* GaGeP (space group No. 31), gap: HSE06, wavelength: 589, thickness: 500: r²SCAN with independent particles and HSE06's gap, where absorption reaches 1 per μm (remark: by direct transitions alone, 0.56 eV above the indirect gap) threshold energy hν for an absorption coefficient of 1 per micron 1.99 eV
* RuSeS (space group No. 198), carriers: electrons, per-atom: 0.1: r2SCAN meta-GGA T_c at 0.1 e/atom electron doping (r2SCAN) 1.5 K, superconducting critical temperature T_c at an electron doping of 0.1 per atom (anisotropic theory, r2SCAN) 1.5 K, r2SCAN electron-phonon coupling constant λ at a doping of 0.1 electrons per atom 0.43, Allen-Dynes logarithmic average frequency ω_ln for n-type doping of 0.1 carriers per atom, calculated with r2SCAN 23.7 meV
* Li2TlAlS4 (space group I-4): HSE06 hybrid DFT computed smallest direct gap 3.15 eV, computed E_g^SOC 3.12 eV, ρ_calc 3.58 g cm⁻³, decomposition energy (negative if stable) 1 meV/atom
* SrPt3P (space group I4mm): DFT (PBEsol) logarithmic average phonon frequency ω_log 13.4 meV, clean-limit London penetration depth 69 nm, superconducting coherence length in the clean limit 64 nm, superconducting gap variation over the Fermi surface 37 %, product λ⟨ω²⟩ of EPC constant and mean square phonon frequency 275 meV²
* Cd3I4Cl2 (space group No. 59): r²SCAN+rVV10 decomposition energy (negative if stable) 29 meV/atom
* Ga7Pt3 (space group No. 229): r2SCAN meta-GGA ρ_calc 10.47 g cm⁻³, decomposition energy (negative if stable) 8 meV/atom, atomization energy per atom 4.25 eV/atom, DOS at E_F 0.23 per eV per atom
* SnZn3Na2As4 (space group No. 8): r2SCAN meta-GGA spectral width of the hyperbolic region 0.00 eV, CIE 1976 a,b chroma 2, CIELAB lightness 66, a* 1, color coordinate b* -2, solar absorptance of a flat surface 66 %
* YTh2 (space group I4/mmm): PBEsol with the coupling to phonons Sommerfeld coefficient 13.56 mJ/(mol K²)
* Na3VO3S (space group R3c): r²SCAN+rVV10 total magnetic moment per atom 0.0 μ_B/atom
* BaGeN2 (space group No. 64): r²SCAN with independent particles and HSE06's gap, where absorption reaches 1 per μm (remark: 0.43 eV above the gap) threshold energy hν for an absorption coefficient of 1 per micron 3.84 eV
* Ba2SrNbO6H (space group No. 1), gap: HSE06, wavelength: 1064, thickness: 500: r²SCAN with independent particles and HSE06's gap, at 1064 nm n at 1064 nm (for ħω < direct E_g) 1.95, birefringence Δn at 1064 nm for a photon energy below the direct gap 0.066
* Zn3Ni (space group No. 225): r2SCAN meta-GGA ρ_calc 8.41 g cm⁻³, decomposition energy (negative if stable) 73 meV/atom, atomization energy per atom 2.40 eV/atom, DOS at E_F 0.31 per eV per atom